Calculated properties

Mg2SSe (P-4m2, no. 115)
functional: QSGW
calculated band gap: 5.14 eV